First-principles data

Mg2Mo3O8 in P6_3mc, no. 186, substitutional niobium on the molybdenum site by HSE06 → transition level above valence band (+1/0) 1.00 eV, transition level below conduction band (+1/0) 1.99 eV, transition level above valence band (0/-1) 1.78 eV, transition level below conduction band (0/-1) 1.21 eV
Ba2HfTe2S2 in I4/mmm, no. 139, (210) face, top layer Ba2HfTe2S2, then Ba2HfTe2S2, from the bulk band edges by HSE06 → electron affinity 4.15 eV
BeO in P4_2/mnm, no. 136, native beryllium interstitial by HSE06 (remark: further charges may be stable) → transition level above valence band (-3/-4) 8.17 eV, transition level below conduction band (-3/-4) 0.97 eV
zinc-blende GaAs, platinum hopping between interstitial positions, charge state 0 by r2SCAN → migration barrier (in all three dimensions) 0.56 eV
spinel NiCo2S4, (111) face, top layer a half-occupied layer of Co, then S by r2SCAN → tensile surface stress averaged over directions -2.4 N/m
ScPdGa in Pnma, no. 62, neutral scandium monovacancy, Sc-rich by r2SCAN → unrelaxed formation energy 3.23 eV, change of net moment 0.0 μB
SmAuSn in P6_3mc, no. 186, (10-12) face, top layer Au, then Sn and, on the other side, top layer Sn, then Sm2Au by r2SCAN → mean surface energy 1.05 J/m², mean tensile surface stress averaged over directions 1.1 N/m
GdO2 in C2/m, no. 12, Gd–O exchange defect, charge: 0 by r2SCAN (remark: ends as another defect, in which an exchanged atom lies far from the site that it was given) → energy to exchange two nearby atoms 9.08 eV
K2AuP in Cmcm, no. 63, gold-on-potassium antisite defect, in the growth that favours it most by r2SCAN+rVV10 with HSE06 band edges → formation energy with Fermi level in mid gap 0.91 eV
La3NbO7 in Cmcm, no. 63, La–Nb exchange defect, charge: 0 by r2SCAN → energy to exchange two nearby atoms 2.26 eV
CaF2 in Fm-3m, O on F's site next to a vacancy of Ca by r2SCAN (remark: O_F–v_Ca(-3) may not be converged; O_F–v_Ca can rearrange into a lower defect) → lowest energy found relative to the nearest pair (charge -3, 4.51 Å apart) -0.91 eV
LaCo2As2 in I4/mmm, (101) surface, ending in As over Co by r2SCAN → moment within spheres of topmost atoms (Co) 0.81 μB
Ti(CO3)2 in P2_1/c, no. 14, (001) face, top layer a half-occupied layer of O, then C, 2 O, Ti, 2 O, C and 2 O, from the bulk band edges by HSE06 → electron affinity 5.96 eV
Nb2Te in P4/nmm, no. 129 by r2SCAN+rVV10 → states at Fermi level with spin-orbit coupling 0.77 per eV per atom
monoclinic HfO2 in P2_1/c, no. 14, calcium–vacancy complex (Ca(Hf)–V(O)) by HSE06 (remark: at or just beyond a band edge in HSE06) → transition level above valence band (-2/-3) 5.73 eV, transition level below conduction band (-2/-3) -0.05 eV
ordered Ge0.75Si0.25 in P-4m2, no. 115, neutral silicon monovacancy, Si-rich by r2SCAN → defect formation energy 3.02 eV
Ga2VO4 in Imma, no. 74, (011) face, top layer Ga, then O by r2SCAN → work function 3.63 eV
ordered AlSb0.125As0.875 in F-43m, no. 216 by r2SCAN → computed band gap with spin-orbit coupling 1.26 eV
Li2W2O7 in P-1, no. 2, native oxygen interstitial by r2SCAN with HSE06 band edges → transition level above valence band (+2/+1) 1.20 eV, transition level below conduction band (+2/+1) 3.91 eV, transition level above valence band (+1/0) 1.62 eV, transition level below conduction band (+1/0) 3.49 eV, transition level above valence band (0/-2) 3.00 eV, transition level below conduction band (0/-2) 2.11 eV
thiospinel CoRh2S4 in Fd-3m, neutral Co vacancy, Co-rich by r2SCAN → defect formation energy 1.86 eV
Ba4Zr3O10 in I4/mmm, no. 139, substitutional niobium on the zirconium site, site 2a at 0 0 0 by DD-RSH-CAM (remark: further charges may be stable) → transition level above valence band (+1/0) 4.51 eV, transition level below conduction band (+1/0) 1.39 eV, transition level above valence band (0/-1) 5.16 eV, transition level below conduction band (0/-1) 0.74 eV, transition level above valence band (-1/-2) 5.61 eV, transition level below conduction band (-1/-2) 0.29 eV
triclinic NbS3, (10-2) face, top layer S, then a half-occupied layer of S and S, from the bulk band edges by HSE06 → ionization energy 5.30 eV
Be(H2PO2)2 in P4_12_12, no. 92 by r2SCAN+rVV10 → layer spacing in the crystal 4.76 Å, shortest contact between layers 2.52 Å
LiBaAs in P-6m2, no. 187, substitutional carbon on the arsenic site by HSE06 → transition level above valence band (+3/+2) 0.15 eV, transition level below conduction band (+3/+2) 1.07 eV, transition level above valence band (+2/+1) 0.34 eV, transition level below conduction band (+2/+1) 0.88 eV, transition level above valence band (+1/0) 0.46 eV, transition level below conduction band (+1/0) 0.77 eV